compound	symmetry	theory	remark	result
CaGa2P2	P63/mmc	HSE06 with spin–orbit coupling	-	thermoelectric power of the undoped crystal parallel to the a axis at 600 K -367 μV/K; thermoelectric power of the undoped crystal parallel to the a axis at 900 K -303 μV/K; Sc (undoped, 600 K) 604 μV/K; Sc (undoped, 900 K) 417 μV/K
chalcopyrite CdSiSb2	-	r2SCAN with spin–orbit coupling	The undoped crystal's own electrons and holes change the coefficient by 10 μV/K or more up to 10¹⁹ per cm³ at 900 K, and the second set's often at heavier doping and lower temperature too. Those values hang on the gap, and on giving electrons and holes the same relaxation time. r2SCAN usually makes a gap too narrow. HSE06 gives these bands a gap of 0.84 eV	thermopower S (undoped, T = 300 K) -502 μV/K; thermopower S (undoped, T = 600 K) -248 μV/K; thermopower S (undoped, T = 900 K) -169 μV/K